{"compound": "AgCuZn₂Au₂Si₂Te₈", "space_group": "#81", "system": "temperature: 600, bands: hse06, carriers: holes, doping: 19", "method": "r²SCAN's bands fitted to HSE06's (with spin-orbit coupling)", "band-gap energy of the bands employed, from HSE06 with spin-orbit coupling (SOC) [eV]": 0.90}
{"compound": "BaSnGeSbAs", "space_group": "#6", "method": "Boltzmann equation in r²SCAN", "relative coherence contribution to the lattice thermal conductivity at 300 K (BTE, r2SCAN) [%]": 17.85, "r2SCAN BTE mode-averaged phonon linewidth normalized by frequency at 300 K [%]": 2.37}
{"compound": "Zn₃BeSe₄", "space_group": "#215", "method": "B3LYP", "volume per atom [A^3/atom]": 22.4}
{"compound": "NaMoO₂", "space_group": "#194", "system": "temperature: 300", "method": "r²SCAN+U", "4-phonon to total scattering rate ratio τ_4ph⁻¹/τ_tot⁻¹ for heat-carrying modes (phonon BTE, r2SCAN+U, 300 K) [%]": 16.3, "MFP above which phonons contribute half of κ_L at 300 K from the Boltzmann transport equation with r²SCAN+U [nm]": 27.4}
{"compound": "BeB₂O₄", "space_group": "#31", "method": "r2SCAN meta-GGA", "volume per atom [A^3/atom]": 7.0}
{"compound": "CaGeN₂", "space_group": "#33", "system": "(010) surface", "method": "r2SCAN meta-GGA", "E_surf [J m-2]": 1.44}
{"compound": "3R-CaSi2", "space_group": "R-3m", "method": "r2SCAN meta-GGA", "density [g/cm3]": 2.38, "E_hull (compound itself excluded from the hull) [meV atom⁻¹]": -16, "cohesive energy (E_coh) [eV/atom]": 4.24, "electronic density of states at the Fermi level N(E_F) [per eV per atom]": 0.22, "expt.": "CaSi2 (C12, R-3m): density 2.5 g/cm³"}
{"compound": "BiTe", "space_group": "P-3m1", "method": "Boltzmann transport in two models of scattering (r²SCAN's bands fitted to HSE06's, with spin-orbit coupling)", "two-signed Seebeck coefficient S (T = 300 K) [μV K⁻¹]": 18}
{"compound": "LiLa2SbS5", "space_group": "Pnma", "method": "r2SCAN meta-GGA", "density [g/cm3]": 4.70, "E_hull (compound itself excluded from the hull) [meV atom⁻¹]": 88, "cohesive energy (E_coh) [eV/atom]": 4.63}
{"compound": "Be₁₁Si₇O₂₂N₂", "space_group": "#1", "method": "r2SCAN meta-GGA", "lowest zone-centre optical mode frequency [cm-1]": 163, "maximum phonon frequency ω_max at the Gamma point (no NAC) [cm-1]": 1157}
{"compound": "BiSbSe₃", "space_group": "#62", "method": "HSE06+D3", "formation energy [eV/atom]": -0.35}
{"compound": "Tb4Sc3Se7", "space_group": "R-3m", "method": "linear response in r²SCAN", "electron-phonon coupling constant": 1.01}
{"compound": "LiGa₃N₃H", "space_group": "#156", "method": "HSE06 hybrid DFT", "magnetization M [μB/atom]": 0.00}
{"compound": "LiMgIn₂S₄", "space_group": "#74", "method": "r2SCAN meta-GGA", "density [g/cm3]": 4.15, "cohesive energy (E_coh) [eV/atom]": 3.53, "electronic density of states at the Fermi level N(E_F) [per eV per atom]": 0.222}
{"compound": "patrónite (VS₄)", "method": "r²SCAN+rVV10 with independent particles and HSE06's gap", "polarization anisotropy of the absorption onset [eV]": 0.37, "high-frequency dielectric constant ε_∞ in the independent-particle approximation": 6.45, "α at λ = 589 nm [per μm]": 0.00}
{"compound": "SiS₂F₁₂", "space_group": "#58", "system": "(110) surface", "method": "r²SCAN+rVV10", "E_surf [J m-2]": 0.18}
{"compound": "PmPd₄Hg", "space_group": "#216", "method": "r2SCAN meta-GGA", "fraction of the positive contribution to thermal expansion canceled by modes with negative Grüneisen parameters at 300 K (r2SCAN) [%]": 1, "mean linear thermal expansion coefficient at 300 K within the full quasi-harmonic approximation (r2SCAN) [ppm/K]": 14.8}
{"compound": "KSnSb", "space_group": "#186", "system": "temperature: 300, bands: hse06, carriers: electrons, doping: 19", "method": "phonons at Γ and the response to a field (r²SCAN+rVV10)", "ε_s (AMSET input)": 11.9, "polar phonon effective energy ħω_eff [meV]": 17}
{"compound": "AgCd₃", "space_group": "#187", "method": "r2SCAN meta-GGA", "√⟨v_F²⟩ [10⁵ m/s]": 13.71, "a-axis plasma frequency [eV]": 7.77, "plasma frequency for light polarized along b [eV]": 7.77, "ω_p (E ∥ c) [eV]": 7.72}
{"compound": "NaDyF4", "space_group": "Pnma", "method": "HSE06 hybrid DFT", "remark": "4f levels left out", "calculated electronic band gap [eV]": 9.73}
{"compound": "GeSiO₄", "space_group": "#82", "method": "r²SCAN0", "volume per atom [A^3/atom]": 15.3}
{"compound": "Li₂Ga₃N₃H₂", "space_group": "#160", "system": "(011̄5) surface", "method": "r2SCAN meta-GGA", "remark": "may be polar", "E_surf [J m-2]": 1.38}
{"compound": "AgZn₂AlSe₄", "space_group": "#121", "method": "HSE06 hybrid DFT", "maximum phonon frequency ω_max at Γ (HSE06, no NAC) [cm-1]": 362, "HSE06 I_IR of the most intense line [km/mol per formula unit]": 595, "total IR intensity per unit volume (HSE06) [km/mol per Å³]": 9.10, "HSE06 intensity of the strongest IR band as a share of the total IR intensity [%]": 34, "strongest IR-active phonon frequency from the HSE06 hybrid functional [cm-1]": 351}
{"compound": "Ga₂Se₅", "space_group": "#34", "system": "bands: hse06, direction: fastest, kelvin: 300, field: 100, length: 50, height: 0.38", "method": "ensemble Monte Carlo (on r²SCAN's valleys corrected by HSE06, with an input set by hand)", "remark": "with an input chosen by hand", "maximum of the electron velocity–field curve [10⁷ cm/s]": 0.73, "applied field needed to bring electrons to 90% of their highest drift velocity [kV/cm]": 82, "threshold field E_th for peak electron velocity [kV/cm]": 110, "electron drift velocity reduction from E_peak to 2E_peak [%]": 20, "electron drift velocity at 100 kV/cm [10⁷ cm/s]": 0.72, "average electron energy at 100 kV/cm [eV]": 0.185}